- a shorted capacitor of wurtzite AlN (0001) between Ru(0001) electrodes, 6 cation planes thick, hcp Ru strained to fit the film, abrupt single-domain model: PBEsol with a finer k-mesh on r²SCAN+rVV10 geometries (remark: the same calculation in r2SCAN+rVV10 missed its lab check; the film is so thin that its interfaces distort its middle; sensitive to the k-mesh; includes any change in the interface's bonding) change in the electron barrier on polarization switching (pointing away from the electrode minus toward it) -0.13 eV
- a shorted capacitor of tetragonal (P4mm) PbTiO3 (001) between Pt(001) electrodes, 17 cation planes thick, ending in TiO2, at -1% biaxial strain, fcc Pt strained to fit the film, abrupt single-domain model: PBEsol on r²SCAN+rVV10 geometries (remark: the same calculation in r2SCAN+rVV10 missed its lab check; includes any change in the interface's bonding) change in the electron barrier on polarization switching (pointing away from the electrode minus toward it) 0.05 eV
- shorted TiC/BaTiO₃/TiC ferroelectric capacitor (tetragonal P4mm film, all layers (001)-oriented), 17 cation planes thick, ending in TiO2, rock-salt TiC strained to fit the film, abrupt single-domain model: r²SCAN+rVV10 (remark: this method missed its lab check; the electrode is strained by up to 8.2%; carriers spilled into the film in r2SCAN+rVV10, so barriers and fields reflect a pinned band edge, not the interface; includes any change in the interface's bonding) change in the electron barrier on polarization switching (pointing away from the electrode minus toward it) 0.77 eV, change in the electron barrier on polarization switching (pointing away from the electrode minus toward it, scaled to a thick film) 1.26 eV, effective screening length 0.162 Å
- a shorted capacitor of tetragonal (P4mm) BaTiO3 (001) between SrO-ended SrVO3(001) electrodes, 17 cation planes thick, ending in TiO2, cubic perovskite SrVO3 strained to fit the film, abrupt single-domain model: r²SCAN+rVV10 (remark: this method missed its lab check; sensitive to spin; carriers spilled into the film in r2SCAN+rVV10, so barriers and fields reflect a pinned band edge, not the interface; includes any change in the interface's bonding) change in the electron barrier on polarization switching (pointing away from the electrode minus toward it) 0.61 eV, change in the electron barrier on polarization switching (pointing away from the electrode minus toward it, scaled to a thick film) 0.83 eV, effective screening length 0.107 Å